Simulation summary

compound; symmetry; case; method; result
Bi4O2(SO4)S3; #2; -; r2SCAN+rVV10; net magnetic moment 0.00 μB per atom
copper molybdenum telluride Cu2MoTe5; #2; -; r2SCAN+rVV10; formation energy -0.10 eV per atom
Zr3Fe3BeSi2; P-62m; -; r2SCAN; "energy above competing phases 53 meV/atom; states at Fermi level 0.39 per eV per atom"
strontium carbide Sr2C; #225; -; r2SCAN; formation energy 0.52 eV per atom
iron palladium antimonide FePdSb4; #14; -; r2SCAN+rVV10; "largest atomic moment 2.46 μB; magnetisation 0.00 T; size of the spin polarisation at Fermi level 0.00 %; lead of parallel spins over the best other order -38 meV per magnetic atom"
Fe2Ni intermetallic; #139; -; r2SCAN; "shear modulus 41 GPa; Young's modulus 114 GPa"
NiAl5Si2P8; #119; -; PBEsol; formation energy -0.41 eV per atom
kesterite Cu2ZnSiS4; I-4; -; AFQMC on cohesion (against r2SCAN); correction by AFQMC to the cohesive energy 0.02 eV per atom
nickel molybdenum nitride Ni3Mo2N4; #10; -; r2SCAN; "largest atomic moment 1.37 μB; magnetisation 0.14 T; size of the spin polarisation at Fermi level 40 %; lead of parallel spins over the best other order -65 meV per magnetic atom"
calcium chromium oxide Ca5Cr3O13; #176; (11-21) surface plane; r2SCAN; surface energy 0.58 J/m²
LiCoMn2S4; I-42m; -; r2SCAN; net magnetic moment 0.75 μB per atom
zirconium silicide ZrSi4; #63; -; r2SCAN; volume 18.3 Å³ per atom
indium aluminum tin oxide InAlSnO5; #12; -; r2SCAN+rVV10; "density 5.17 g/cm³; energy above competing phases 88 meV/atom; cohesive energy 5.31 eV/atom"
iron gallium oxide Fe3GaO6; #2; transition: Néel; r2SCAN fit to orders; "mean-field Néel temperature by the fit to orders 1088 K; Curie-Weiss temperature by the fit to orders -1244 K; magnon bandwidth by the fit to orders 167 meV; magnon speed by the fit to orders 22.1 km/s"
Ti3V10O16; R-3m; -; r2SCANh; "theoretical least direct gap 1.42 eV; density 4.92 g/cm³; energy above competing phases 4 meV/atom"
SrCr3Ga5; P4/nmm; -; r2SCAN; formation energy -0.24 eV per atom
magnesium nickel sulfide MgNi4S5; #139; -; r2SCAN+rVV10; volume 14.6 Å³ per atom
CdGaAsO; #147; -; r2SCAN+rVV10; net magnetic moment 0.00 μB per atom
Tc3Mn4Os intermetallic; #6; -; r2SCAN; bulk modulus 185 GPa
ZrCo3Rh4; P4/mmm; -; r2SCAN; "density 10.18 g/cm³; energy above competing phases 138 meV/atom; cohesive energy 5.44 eV/atom; states at Fermi level 0.64 per eV per atom"
LuFeBC; #26; double counting: fixed, bands: r2scan, kelvin: 600; r2SCAN+DMFT at 600 K with a fixed double counting; magnetic ions' share of the states at the poorer edge of the gap by DMFT, taken as 0 if there is no gap or a wide band sets it 0.00 %
NiRh2O4; Imma; -; r2SCAN+U; formation energy -1.01 eV per atom
Lu2RuCd intermetallic; #221; -; r2SCAN; volume 20.9 Å³ per atom
silver gallium niobium sulfide AgGaNb2S5; #157; -; r2SCAN+rVV10; formation energy -0.99 eV per atom